Computed values

Calculations on trigonal C2Ga2Mn3V (space group P3m1) with PET-OMat-S (machine-learned potential) yield a bulk modulus B0 of 159 GPa. With PET-OMAD-S (machine-learned potential), we obtain for cubic AsLiMg (space group F-43m) a bulk modulus B0 of 51 GPa. With HSE06, we obtain for HfZrAg2 (space group P4mm) a bulk modulus B0 of 116 GPa. With MACE-MPA-0 (machine-learned potential), we obtain for triclinic Ba2O6Pb3Sn (space group P1) a bulk modulus B0 of 29 GPa. Calculations on tetragonal Bi4HfPt4Ti2 (space group I-42m) with PET-MAD-S 1.6 (machine-learned potential) yield a bulk modulus B0 of 99 GPa. Calculations on CaMgBi (space group I4/mmm) with PET-OMAD-S (machine-learned potential) yield a bulk modulus B0 of 38 GPa. With PBEsol, we obtain for Ta2VN3 (space group P-62c) a bulk modulus B0 of 314 GPa. With SevenNet-l3i5 (machine-learned potential), we obtain for tetragonal Co2GaMg3 (space group P4/mmm) a bulk modulus B0 of 64 GPa. With PET-OMat-S (machine-learned potential), we obtain for orthorhombic In3PSb2 (space group Imm2) a bulk modulus B0 of 43 GPa. Calculations on Ba2TiS2Te2 (space group I4/mmm) with SevenNet-l3i5 (machine-learned potential) yield a bulk modulus B0 of 31 GPa. Calculations on monoclinic AlAuSe2 (space group C2/c) with PET-OMat-S (machine-learned potential) yield a bulk modulus B0 of 56 GPa. Calculations on SnPtGe (space group F-43m) with LDA yield a bulk modulus B0 of 124 GPa. Calculations on trigonal As2Cu2Ti (space group P-3m1) with PBEsol yield a bulk modulus B0 of 124 GPa. With PBEsol, we obtain for CsPbSb (space group R3m) a bulk modulus B0 of 20 GPa. With PBEsol, we obtain for tetragonal Hf2NiTi (space group P4mm) a bulk modulus B0 of 133 GPa. With PET-OMAD-S (machine-learned potential), we obtain for tetragonal AuCu2Mg (space group P4/mmm) a bulk modulus B0 of 119 GPa. Calculations on tetragonal ordered Nb0.875Ta0.125 (space group I4/mmm) with PET-MAD-S 1.6 (machine-learned potential) yield a bulk modulus B0 of 108 GPa. With LDA, we obtain for VMo2N3 (space group R32) a bulk modulus B0 of 394 GPa. With PET-OMAD-S (machine-learned potential), we obtain for orthorhombic CuV5 (space group Cmmm) a bulk modulus B0 of 170 GPa. Calculations on monoclinic Pt2Se6Sn (space group C2/m) with r²SCAN+rVV10 yield a bulk modulus B0 of 42 GPa. With MACE-MPA-0 (machine-learned potential), we obtain for monoclinic HgPb3Sn2Te6 (space group C2/m) a bulk modulus B0 of 36 GPa. Calculations on cubic Al7Zr (space group Fm-3m) with PBEsol yield a bulk modulus B0 of 92 GPa. Calculations on orthorhombic Ca2Sb2Sn (space group Immm) with PBEsol yield a bulk modulus B0 of 46 GPa. Calculations on cubic ErIr4Sr (space group F-43m) with PET-OMat-S (machine-learned potential) yield a bulk modulus B0 of 171 GPa.